Ga$_{7}$N$_{2}$P$_{2}$As$_{3}$ (R3m), (0001) in-plane biaxial strain of -0.75%; r²SCAN; perpendicular strain ε$_{⊥}$ along the (0001) normal 0.352 %
GaPbIO$_{6}$ (P312), (0001) in-plane biaxial strain of +1%; r²SCAN; perpendicular strain ε$_{⊥}$ along the (0001) normal -1.012 %
ordered Cd$_{0.6}$Zn$_{0.4}$Se$_{0.4}$Te$_{0.6}$ (R3m), (0001) in-plane biaxial strain of -1.5%; HSE06; perpendicular strain ε$_{⊥}$ along the (0001) normal 1.082 %
Ni2Ga2Al (P-3m1), -0.5% biaxial strain in the (0001) plane; r²SCAN; perpendicular strain ε$_{⊥}$ along the (0001) normal 0.198 %
InGa3P2Sb2 (P3m1), +3% biaxial strain in the (0001) plane; r²SCAN; perpendicular strain ε$_{⊥}$ along the (0001) normal -1.093 %
TaNb$_{5}$S$_{6}$ (tantalum niobium sulfide) (P$\bar{3}$1m), (0001) in-plane biaxial strain of +1%; r²SCAN; perpendicular strain ε$_{⊥}$ along the (0001) normal -0.756 %
Ga$_{3}$Al$_{2}$BAs$_{6}$ (P3m1), (0001) in-plane biaxial strain of +1.6%; HSE06; perpendicular strain ε$_{⊥}$ along the (0001) normal -0.676 %
InGa$_{5}$Sb$_{6}$ (indium gallium antimonide) (R3), (0001) in-plane biaxial strain of +2%; r²SCAN; perpendicular strain ε$_{⊥}$ along the (0001) normal -0.688 %
LuCuSi (lutetium copper silicide) (P6$_{3}$mc), (0001) in-plane biaxial strain of +3%; r²SCAN; perpendicular strain ε$_{⊥}$ along the (0001) normal -3.510 %
LiTlZrF$_{6}$ (lithium thallium zirconium fluoride) (P312), (0001) in-plane biaxial strain of -3%; r²SCAN; perpendicular strain ε$_{⊥}$ along the (0001) normal 3.230 %
PbSnS$_{2}$ (lead tin sulfide) (R$\bar{3}$m), (0001) in-plane biaxial strain of +1.5%; r²SCAN; perpendicular strain ε$_{⊥}$ along the (0001) normal -1.610 %
Ti$_{2}$W$_{3}$ intermetallic (R$\bar{3}$m), (0001) in-plane biaxial strain of +1%; r²SCAN; perpendicular strain ε$_{⊥}$ along the (0001) normal -1.070 %
In2PAs (P3m1), +2.4% biaxial strain in the (0001) plane; r²SCAN; perpendicular strain ε$_{⊥}$ along the (0001) normal -1.217 %
Al$_{2}$NP (R3m), (0001) in-plane biaxial strain of -1.5%; r²SCAN; perpendicular strain ε$_{⊥}$ along the (0001) normal 0.609 %
platinum disulfide (P6$_{3}$mc), (0001) in-plane biaxial strain of +1.6%; r2SCAN+D3(BJ); perpendicular strain ε$_{⊥}$ along the (0001) normal -1.939 %
gallium oxide (R3m), (0001) in-plane biaxial strain of -1%; r²SCAN; perpendicular strain ε$_{⊥}$ along the (0001) normal 0.627 %